First-principles data

calcium fluoride (111) on a barium carbonate (100) substrate
functional: r2SCAN+rVV10
work of separation: 0.607 J/m²
shortest distance across: 2.36 Å
interface dipole: 0.355 eV

cobalt monosilicide on silicon (111)
functional: r2SCAN
interface energy: 1.52 J/m²

PtSb (101̄0) on a strontium hafnate (001) substrate
functional: r2SCAN+rVV10
shortest distance across: 2.34 Å
interface dipole: 1.06 eV

hexagonal cadmium sulfide (101̄0) on a barium zinc oxysulfide (110) substrate
functional: r2SCAN+rVV10
work of separation: 0.931 J/m²
shortest distance across: 2.27 Å
interface dipole: 0.708 eV